First-principles data

1. amorphous InGaZnO4 (cooled at 270 K/ps), Ga atom (bonded to 4 O; 3.24 Å from the defect) at interstitial H (charge -1; as H on metal; nearest metals Ga at 1.7 Å, Zn at 1.8 Å, Zn at 2.6 Å, In at 3.0 Å and Ga at 3.1 Å): DFT (r2SCAN) (remark: such values missed their lab check; a learned potential made the glass; usually not the lowest form at this charge) quadrupole coupling C_Q of ⁷¹Ga 25.5 MHz, field-gradient asymmetry η 0.36